DFT results

Compound & Space group & System & Theory & Remark & Result \\
\hline
Cs3TaS2Se2 & Fmm2 & +2% biaxial strain in the (001) plane & optB88-vdW & - & computed smallest direct gap 2.506 eV \\
In7P3As4 & R3m & - & HSE06 & - & computed smallest direct gap 0.645 eV; hole effective mass (harmonic mean over directions) 0.125 m_0 \\
GaAsO4 & I-4 & - & PBEsol & - & computed smallest direct gap 3.902 eV \\
Al2Te5 & Cmc21 & - & HSE06+D3 & - & computed smallest direct gap 1.846 eV \\
CdHg4Zn3Se8 & R3m & - & TASK & - & computed smallest direct gap 0.618 eV \\
LaVO4 & P4/nbm & 3 GPa & HSE06 & - & computed smallest direct gap 4.106 eV \\
Pb2Cd2S3Se & R-3m & - & AM05 & - & computed smallest direct gap 0.861 eV \\
InGaSe2I2 & Cm & ε_biax = +1.5% in the (010) plane, all other strains zero & r2SCAN & - & computed smallest direct gap 1.500 eV \\
Li4RaSb2 & R-3m & +0.5% biaxial strain in the (0001) plane & HSEsol & - & computed smallest direct gap 1.569 eV; E_strained − E_unstrained 0.337 meV per atom; average of the two in-plane principal stresses (tension taken as positive) 0.417 GPa \\
Mg2Cd3S2Se3 & R3m & - & r2SCAN & - & computed smallest direct gap 1.582 eV \\
Sn3SeS5 & R3 & - & SCAN+rVV10 & - & computed smallest direct gap 1.648 eV \\
3R-MoSSe & R3m & under biaxial strain of -1.5% in the (0001) plane & r2SCAN+rVV10 & - & computed smallest direct gap 1.858 eV \\
ZnTaVO6 & P1 & +2% biaxial strain in the (001) plane & HSE12 & - & computed smallest direct gap 4.582 eV \\
Sr2AlGeP & P21/m & constrained to the Ca2AlGeP lattice & r2SCAN & doubtful: the gap is so narrow that the bands may be crossed or inverted & computed smallest direct gap 0.055 eV \\
Zn2Ge2P2SbAs & P1 & under biaxial strain of +2.4% in the (001) plane & r2SCAN+D3(BJ)-ATM & - & computed smallest direct gap 0.618 eV \\
RbCuTe & P-6m2 & - & evGW0@r2SCAN & - & computed smallest direct gap 1.464 eV \\